{"compound": "BaCa₂ZnF₈", "space_group": "P1̄, #2", "method": "r²SCAN", "absolute value of the nuclear quadrupole coupling constant of calcium [MHz]": 2.26, "highest Ca NQR frequency [MHz]": 0.485, "principal component of the electric field gradient at the zinc site [×10²¹ V/m²]": 11.6, "quadrupole asymmetry parameter for zinc": 0.47, "absolute value of the nuclear quadrupole coupling constant of zinc [MHz]": 34.3, "highest Zn NQR frequency [MHz]": 9.90}
{"compound": "Li₂CuF₆", "space_group": "Pnnm, #58", "method": "r²SCAN", "absolute value of the nuclear quadrupole coupling constant of copper [MHz]": 64.1, "highest Cu NQR frequency [MHz]": 32.1}
{"compound": "LaPd₄S₂", "space_group": "P4₂/mnm, #136", "method": "r²SCAN", "absolute value of the nuclear quadrupole coupling constant of sulfur [MHz]": 15.3, "highest S NQR frequency [MHz]": 7.65}
{"compound": "SrGa₂Te₄", "space_group": "I4/m, #87", "method": "r2SCAN+rVV10", "absolute value of the nuclear quadrupole coupling constant of gallium [MHz]": 0.471, "highest Ga NQR frequency [MHz]": 0.236, "principal component of the electric field gradient at the tellurium site [×10²¹ V/m²]": -34.5, "quadrupole asymmetry parameter for tellurium": 0.27}
{"compound": "TaMn2Pt8", "space_group": "C2/m", "method": "r²SCAN", "absolute value of the nuclear quadrupole coupling constant of manganese [MHz]": 10.3, "highest Mn NQR frequency [MHz]": 2.85}
{"compound": "MoMnAs₂", "space_group": "Pmn2₁, #31", "method": "r²SCAN", "absolute value of the nuclear quadrupole coupling constant of manganese [MHz]": 15.0, "highest Mn NQR frequency [MHz]": 4.39}
{"compound": "CrTi3Te8", "space_group": "R-3m", "method": "r2SCAN+rVV10", "absolute value of the nuclear quadrupole coupling constant of titanium [MHz]": 16.8, "highest Ti NQR frequency [MHz]": 3.60}
{"compound": "Rb₂GdYO₄", "space_group": "P3̄m1, #164", "method": "r²SCAN", "absolute value of the nuclear quadrupole coupling constant of gadolinium [MHz]": 532, "highest Gd NQR frequency [MHz]": 266, "principal component of the electric field gradient at the yttrium site [×10²¹ V/m²]": 9.56, "quadrupole asymmetry parameter for yttrium": 0.00}
{"compound": "LaCrAl₅", "space_group": "P4/mmm, #123", "method": "r²SCAN", "absolute value of the nuclear quadrupole coupling constant of chromium [MHz]": 3.13, "highest Cr NQR frequency [MHz]": 1.57}
{"compound": "CaZn(CO₃)₂", "space_group": "R3̄, #148", "method": "r²SCAN", "absolute value of the nuclear quadrupole coupling constant of oxygen [MHz]": 7.63, "highest O NQR frequency [MHz]": 2.03}
{"compound": "NbCoAu", "space_group": "Cmcm, #63", "method": "r²SCAN", "absolute value of the nuclear quadrupole coupling constant of cobalt [MHz]": 29.6, "highest Co NQR frequency [MHz]": 6.21}
{"compound": "C₁₄H₁₈F₄I₂N₂S₂", "space_group": "P1̄, #2", "method": "r2SCAN+rVV10", "absolute value of the nuclear quadrupole coupling constant of sulfur [MHz]": 43.8, "highest S NQR frequency [MHz]": 23.1, "principal component of the electric field gradient at the iodine site [×10²¹ V/m²]": 130, "quadrupole asymmetry parameter for iodine": 0.11, "absolute value of the nuclear quadrupole coupling constant of iodine [MHz]": 2168, "highest I NQR frequency [MHz]": 649}
{"compound": "Sr₂Mg₂Al₁₅", "space_group": "R3̄m, #166", "method": "r²SCAN", "absolute value of the nuclear quadrupole coupling constant of magnesium [MHz]": 0.779, "highest Mg NQR frequency [MHz]": 0.234}
{"compound": "BiMoS", "space_group": "C2/m, #12", "method": "r2SCAN+rVV10", "absolute value of the nuclear quadrupole coupling constant of molybdenum [MHz]": 2.07, "highest Mo NQR frequency [MHz]": 0.615, "principal component of the electric field gradient at the sulfur site [×10²¹ V/m²]": -3.68, "quadrupole asymmetry parameter for sulfur": 0.08, "absolute value of the nuclear quadrupole coupling constant of sulfur [MHz]": 6.17, "highest S NQR frequency [MHz]": 3.09}
{"compound": "Ti2TaGe", "space_group": "P4/mmm", "method": "r²SCAN", "absolute value of the nuclear quadrupole coupling constant of tantalum [MHz]": 1746, "highest Ta NQR frequency [MHz]": 374, "principal component of the electric field gradient at the germanium site [×10²¹ V/m²]": -1.96, "quadrupole asymmetry parameter for germanium": 0.00, "absolute value of the nuclear quadrupole coupling constant of germanium [MHz]": 9.28, "highest Ge NQR frequency [MHz]": 1.55}
{"compound": "KEuMnO₃", "space_group": "Cmcm, #63", "method": "r2SCAN+U", "absolute value of the nuclear quadrupole coupling constant of manganese [MHz]": 54.6, "highest Mn NQR frequency [MHz]": 15.2}
{"compound": "Rb₂CuPS₄", "space_group": "Fddd, #70", "method": "r2SCAN+rVV10", "absolute value of the nuclear quadrupole coupling constant of sulfur [MHz]": 29.8, "highest S NQR frequency [MHz]": 15.1}
{"compound": "LiEuBr₄", "space_group": "I4₁/a, #88", "method": "r2SCAN+rVV10", "absolute value of the nuclear quadrupole coupling constant of bromine [MHz]": 72.8, "highest Br NQR frequency [MHz]": 38.7}
{"compound": "Mg₆ZnGa₂", "space_group": "C2/m, #12", "method": "r²SCAN", "absolute value of the nuclear quadrupole coupling constant of gallium [MHz]": 2.74, "highest Ga NQR frequency [MHz]": 1.42}
{"compound": "KLiPu₂Te₄", "space_group": "Cmcm, #63", "method": "r2SCAN+rVV10", "absolute value of the nuclear quadrupole coupling constant of lithium [MHz]": 0.044, "highest Li NQR frequency [MHz]": 0.024}
{"compound": "Ti3Nb2Ge3", "space_group": "P63/mcm", "method": "r²SCAN", "absolute value of the nuclear quadrupole coupling constant of niobium [MHz]": 30.6, "highest Nb NQR frequency [MHz]": 5.09, "principal component of the electric field gradient at the germanium site [×10²¹ V/m²]": 6.69, "quadrupole asymmetry parameter for germanium": 0.95, "absolute value of the nuclear quadrupole coupling constant of germanium [MHz]": 31.7, "highest Ge NQR frequency [MHz]": 4.88}
{"compound": "CaCo2AsP", "space_group": "I4mm", "method": "r²SCAN", "absolute value of the nuclear quadrupole coupling constant of cobalt [MHz]": 20.5, "highest Co NQR frequency [MHz]": 4.33, "principal component of the electric field gradient at the arsenic site [×10²¹ V/m²]": 12.2, "quadrupole asymmetry parameter for arsenic": 0.00, "absolute value of the nuclear quadrupole coupling constant of arsenic [MHz]": 92.0, "highest As NQR frequency [MHz]": 46.0}
{"compound": "Sr2LaIr9", "space_group": "R-3m", "method": "r²SCAN", "absolute value of the nuclear quadrupole coupling constant of lanthanum [MHz]": 65.1, "highest La NQR frequency [MHz]": 13.9}
{"compound": "Hf₂TiAl", "space_group": "Pmma, #51", "method": "r²SCAN", "absolute value of the nuclear quadrupole coupling constant of aluminum [MHz]": 6.80, "highest Al NQR frequency [MHz]": 1.98}
{"compound": "La₄GeBi", "space_group": "C2/c, #15", "method": "r²SCAN", "absolute value of the nuclear quadrupole coupling constant of bismuth [MHz]": 159, "highest Bi NQR frequency [MHz]": 26.0}
{"compound": "La6NiRu2Cl3", "space_group": "C2/m", "method": "r2SCAN+rVV10", "absolute value of the nuclear quadrupole coupling constant of ruthenium [MHz]": 66.4, "highest Ru NQR frequency [MHz]": 19.9}
{"compound": "CaAu₄Al₄", "space_group": "P4₂/nmc, #137", "method": "r²SCAN", "absolute value of the nuclear quadrupole coupling constant of aluminum [MHz]": 3.26, "highest Al NQR frequency [MHz]": 0.940}
{"compound": "Lu₂Cu₂In", "space_group": "P4/mbm, #127", "method": "r²SCAN", "absolute value of the nuclear quadrupole coupling constant of copper [MHz]": 19.3, "highest Cu NQR frequency [MHz]": 10.8, "principal component of the electric field gradient at the indium site [×10²¹ V/m²]": 9.90, "quadrupole asymmetry parameter for indium": 0.00, "absolute value of the nuclear quadrupole coupling constant of indium [MHz]": 185, "highest In NQR frequency [MHz]": 30.8}
{"compound": "EuCuSb", "space_group": "P6₃/mmc, #194", "method": "r²SCAN", "absolute value of the nuclear quadrupole coupling constant of copper [MHz]": 35.6, "highest Cu NQR frequency [MHz]": 17.8, "principal component of the electric field gradient at the antimony site [×10²¹ V/m²]": -7.74, "quadrupole asymmetry parameter for antimony": 0.00, "absolute value of the nuclear quadrupole coupling constant of antimony [MHz]": 102, "highest Sb NQR frequency [MHz]": 30.5}
{"compound": "InVCl2F", "space_group": "P4/mmm", "method": "r2SCAN+U", "absolute value of the nuclear quadrupole coupling constant of vanadium [MHz]": 7.85, "highest V NQR frequency [MHz]": 1.68, "principal component of the electric field gradient at the chlorine site [×10²¹ V/m²]": 7.30, "quadrupole asymmetry parameter for chlorine": 0.35, "absolute value of the nuclear quadrupole coupling constant of chlorine [MHz]": 14.4, "highest Cl NQR frequency [MHz]": 7.36}
{"compound": "Ir₂TiGe", "space_group": "I4/mmm, #139", "method": "r²SCAN", "absolute value of the nuclear quadrupole coupling constant of germanium [MHz]": 17.8, "highest Ge NQR frequency [MHz]": 2.96}
{"compound": "SrAu2Zn2", "space_group": "I4/mmm", "method": "r²SCAN", "absolute value of the nuclear quadrupole coupling constant of zinc [MHz]": 1.75, "highest Zn NQR frequency [MHz]": 0.524}